Simulation summary

According to the Bethe-Salpeter equation (on r2SCAN's bands, from G0W0's gap), cristobalite-type BPO4 (space group I-4) (gap: G0W0) has a calculated energy of the lowest optically active exciton (with E_g from G0W0) of 10.80 eV.

At the r2SCAN+rVV10 level, PbO2 (space group P-3m1) shows a magnetization M of 0.00 μ_B/atom.